compound  symmetry  case  theory  remark  result
In6PAs5  P-4m2  -  r2SCAN meta-GGA  -  formation energy -0.39 eV/atom
SrPdH$_{6}$  R$\bar{3}$m, no. 166  uniaxial strain ∥ [0001]: -0.75%  DFT (PBEsol)  -  lowest optical phonon at the zone centre (negative if imaginary) 92.67 cm⁻¹; mean electronic relative permittivity 6.001; long-wavelength refractive index (mean over directions) 2.450; birefringence (extraordinary less ordinary index) 0.092
BaMg$_{2}$AgAl  I4mm, no. 107  -  HISS+SOC  -  computed band gap 0.00 eV
Hg$_{3}$Zn$_{2}$Te$_{5}$  I$\bar{4}$m2, no. 119  -  r2SCAN+rVV10  -  volume 32.0 Å³/atom
YScIn  P4/nmm, no. 129  -  r2SCAN meta-GGA  -  resistivity from phonons at 300 K (in the basal plane) 112.9 μΩ cm; resistivity from phonons at 300 K (along c) 226.6 μΩ cm; electron-phonon coupling constant λ 0.684; electrons' mean free path at 300 K 2.151 nm
Zr2Au3In2  R-3m  -  BEEF-vdW  -  volume 22.6 Å³/atom
In2NSb  Pmc21  -  DFT (PBEsol)  -  density of states within about 0.2 eV of the Fermi level 0.247 states/eV per atom
PdGeTe$_{4}$  P2/m, no. 10  -  r2SCAN meta-GGA  doubtful: it includes the strain energy of another functional's geometry  formation energy -0.12 eV/atom
In2AlNAs2  P3m1  -  r2SCAN meta-GGA  -  formation energy -0.20 eV/atom
Rb$_2$KF$_3$  I4/mmm  -  HSE06 hybrid DFT  -  computed band gap 5.07 eV
Li$_{4}$TiSnO$_{6}$  C2/m, no. 12  -  DFT (PBEsol)  -  static dielectric constant 20.2
CdHgSTe  Cm  +1.2% shear strain between [010] and [001]  Stillinger-Weber (force field)  -  lowest optical phonon at the zone centre (negative if imaginary) 49.20 cm⁻¹